DFT results

DFT (PBEsol) run on ZnInGaTeS3 in P1 finished: average electron effective mass = 0.16 m_e